First-principles data

Compound, Symmetry, System, Theory, Remark, Result
alpha-Al₂O₃, -, "missing oxygen atom, total spin moment of 0 μB in the +2 charge state and 1 μB in the +1 charge state", HISS, "such barriers missed their lab check, and real ones can be far lower", "Marcus electron-capture barrier, q = +2 1.97 eV; classical hole capture barrier at charge +1 from the configuration coordinate diagram 1.04 eV; ΔEb for h⁺ capture (Marcus), initial charge state +1 0.98 eV"
diamond cubic Si, Fd-3m, "Au on Si's site next to interstitial F, net spin 1 μB at charge +1 and 2 μB at charge 0", DFT-r2SCAN, "it has rearranged away from the named sites; the spin is unsure; other motions may carry the capture; such barriers missed their lab check, and real ones can be far lower", "ΔEb for h⁺ capture (Marcus), initial charge state 0 0.07 eV"
monoclinic HfO2, P21/c, "Se on O's site, on the O site with 3 Hf neighbours at a mean 2.08 Å, net spin 1 μB at charge +1 and 0 μB at charge 0", DD-r²SCAN, "it has rearranged away from the named sites; one charge is never the lowest (negative U); the host also self-traps holes; such barriers missed their lab check, and real ones can be far lower", "ΔEb for h⁺ capture (Marcus), initial charge state 0 0.31 eV"
4H-SiC, P6₃mc, "nickel dopant on a silicon site, Si(h) site, total magnetization 2 μ_B (q = 0) and 3 μ_B (q = -1)", HISS, "such barriers missed their lab check, and real ones can be far lower", "ΔEb for h⁺ capture (Marcus), initial charge state -1 0.40 eV"
GaN, -, "missing nitrogen atom adjacent to an interstitial hydrogen atom, total spin moment of 1 μB in the +1 charge state and 0 μB in the 0 charge state", DD-r²SCAN, "one charge is never the lowest (negative U); such barriers missed their lab check, and real ones can be far lower", "Marcus electron-capture barrier, q = +1 0.01 eV; classical hole capture barrier at charge 0 from the configuration coordinate diagram 0.60 eV; ΔEb for h⁺ capture (Marcus), initial charge state 0 0.35 eV"
Ge, -, "substitutional niobium, total spin moment of 1 μB in the 0 charge state and 2 μB in the -1 charge state", HISS, "such barriers missed their lab check, and real ones can be far lower", "ΔEb for h⁺ capture (Marcus), initial charge state -1 0.41 eV"
beta-Ga2O3, C2/m, "vacancy of Ga, on the Ga site with 4 O neighbours at a mean 1.84 Å, net spin 3 μB at charge +2 and 2 μB at charge +1", DD-r²SCAN, "the same atoms are lower as another defect; the spin is unsure; such barriers missed their lab check, and real ones can be far lower", "Marcus electron-capture barrier, q = +2 1.63 eV"
monoclinic ZrO₂, P2₁/c, "ruthenium dopant on a zirconium site, total spin moment of 0 μB in the -2 charge state and 1 μB in the -3 charge state", DFT-r2SCAN, "a lower electronic state was found; one charge is never the lowest (negative U); one vibration describes it poorly; one charge would lose its carrier to a band; the host also self-traps holes; from an extrapolated curve; such barriers missed their lab check, and real ones can be far lower", "ΔEb for h⁺ capture (Marcus), initial charge state -3 0.51 eV"